CHGNet 0.3.0 (machine-learned potential) run on As3BGa2 [P3m1] finished: GH = 15.57 GPa, Young's modulus (Voigt–Reuss–Hill average) = 43.84 GPa, elastic tensor component C11 = 93.39 GPa, elastic tensor component C12 = 66.03 GPa, elastic tensor component C13 = 69.51 GPa, elastic tensor component C33 = 124.0 GPa
PET-OMat-S (machine-learned potential) run on DyCeFe2Si2 [P4mm] finished: GH = 46.00 GPa, Young's modulus (Voigt–Reuss–Hill average) = 118.1 GPa, elastic tensor component C11 = 188.6 GPa, elastic tensor component C12 = 68.42 GPa, elastic tensor component C13 = 54.71 GPa, elastic tensor component C33 = 114.6 GPa
PBE run on AlGaP2 [R3m] finished: GH = 48.94 GPa, Young's modulus (Voigt–Reuss–Hill average) = 121.9 GPa, elastic tensor component C11 = 153.8 GPa, elastic tensor component C12 = 47.59 GPa, elastic tensor component C13 = 38.14 GPa
PET-MAD-S 1.6 (machine-learned potential) run on AlGa2P2Sb [P3m1] finished: GH = 39.46 GPa, Young's modulus (Voigt–Reuss–Hill average) = 98.93 GPa, elastic tensor component C11 = 122.4 GPa, elastic tensor component C12 = 39.37 GPa, elastic tensor component C13 = 34.46 GPa, elastic tensor component C33 = 141.7 GPa
PET-OMat-S (machine-learned potential) run on rock-salt YN [Fm-3m] finished: GH = 118.7 GPa, Young's modulus (Voigt–Reuss–Hill average) = 283.2 GPa, elastic tensor component C11 = 304.8 GPa, elastic tensor component C12 = 78.02 GPa, elastic tensor component C44 = 122.4 GPa
PET-OMAD-S (machine-learned potential) run on Hf3InN4 [Pm-3m] finished: GH = 129.2 GPa, Young's modulus (Voigt–Reuss–Hill average) = 326.3 GPa, elastic tensor component C11 = 466.5 GPa, elastic tensor component C12 = 110.9 GPa, elastic tensor component C44 = 104.1 GPa, ν_VRH = 0.263
SevenNet-0 (machine-learned potential) run on Co5Cu3 [Fmm2] finished: GH = 49.39 GPa, Young's modulus (Voigt–Reuss–Hill average) = 133.5 GPa
GFN1-xTB (tight binding) run on diamond cubic Si finished: GH = 47.09 GPa, Young's modulus (Voigt–Reuss–Hill average) = 119.0 GPa, elastic tensor component C11 = 129.4 GPa, elastic tensor component C12 = 61.32 GPa, elastic tensor component C44 = 58.51 GPa; vs experiment: shear modulus = 63.7 GPa (300 K, sqrt(C44(C11-C12)/2) from single-crystal constants), Young's modulus = 169 GPa (single crystal, bulk crystal), C11 = 165 GPa (diamond, single crystal), C12 = 63.9 GPa (diamond, 300 K), C44 = 79.6 GPa (cubic, single crystal, 298 K)
PET-OMat-S (machine-learned potential) run on AlCu2Pt [R-3m] finished: GH = 57.77 GPa, Young's modulus (Voigt–Reuss–Hill average) = 154.1 GPa, elastic tensor component C11 = 235.0 GPa, elastic tensor component C12 = 118.5 GPa, elastic tensor component C13 = 100.7 GPa, elastic tensor component C33 = 277.5 GPa
SevenNet-l3i5 (machine-learned potential) run on KLaO6Ru2 [P4/mmm] finished: GH = 58.60 GPa, Young's modulus (Voigt–Reuss–Hill average) = 157.4 GPa, elastic tensor component C11 = 270.5 GPa, elastic tensor component C12 = 93.35 GPa, elastic tensor component C13 = 132.5 GPa, elastic tensor component C33 = 251.1 GPa
PET-OMat-S (machine-learned potential) run on InN2Sc [P3m1] finished: GH = 102.7 GPa, Young's modulus (Voigt–Reuss–Hill average) = 258.2 GPa, elastic tensor component C11 = 343.9 GPa, elastic tensor component C12 = 106.0 GPa, elastic tensor component C13 = 90.03 GPa, elastic tensor component C33 = 334.2 GPa
MACE-MPA-0 (machine-learned potential) run on Ti2Si3C5 [P3m1] finished: GH = 77.52 GPa, Young's modulus (Voigt–Reuss–Hill average) = 201.5 GPa, elastic tensor component C11 = 317.4 GPa, elastic tensor component C12 = 140.0 GPa, elastic tensor component C13 = 92.88 GPa, elastic tensor component C33 = 248.2 GPa
PBE run on Y2InN3 [P-3m1] finished: GH = 86.53 GPa, Young's modulus (Voigt–Reuss–Hill average) = 219.4 GPa, elastic tensor component C11 = 304.5 GPa, elastic tensor component C12 = 96.12 GPa, elastic tensor component C13 = 80.17 GPa
SevenNet-l3i5 (machine-learned potential) run on Ba4Cl3Mg2P3 [C2/m] finished: GH = 10.76 GPa, Young's modulus (Voigt–Reuss–Hill average) = 28.55 GPa
LDA run on cubic O3PbTi [Pm-3m], Pmmm initial structure finished: GH = 105.8 GPa, Young's modulus (Voigt–Reuss–Hill average) = 271.3 GPa, total energy with respect to the P4mm structure = 17.44 meV atom⁻¹, ν_VRH = 0.282, longitudinal sound velocity vl (polycrystalline) = 6.366 km/s; vs experiment: O3PbTi (P4mm): Young's modulus = 81 GPa (298 K); O3PbTi (perovskite, P4mm): Poisson's ratio = 0.2 (ceramic, approximate)
MACE-MPA-0 (machine-learned potential) run on NbO6Sr2Ti [P4/mmm] finished: GH = 90.18 GPa, Young's modulus (Voigt–Reuss–Hill average) = 230.5 GPa, elastic tensor component C11 = 331.1 GPa, elastic tensor component C12 = 92.75 GPa, elastic tensor component C13 = 97.52 GPa, elastic tensor component C33 = 318.7 GPa